DFT results

When a full inhibitor layer of 2,2,6,6-tetramethyl-3,5-heptanedione (enol) (bound by Hthd + OH* → C11H19O2* + H2O) on a-Al2O3 with an OH site density of 7.2 sites/nm² (1.11 nm² surface unit cell, packing density 1.8 molecules/nm²) is calculated with r2SCAN+rVV10 (remark: one patch of a glass that a learned potential made; the slab has a lower form), the average length of the O–Al bonds anchoring the molecules to the surface is 1.88 Å, the mean Bader charge of the largest adsorbed fragment of a molecule is -0.87 e and the shift in the slab cell's dipole moment on inhibitor coverage, relative to the uninhibited surface (positive end towards vacuum counted as positive) is 0.65 e Å.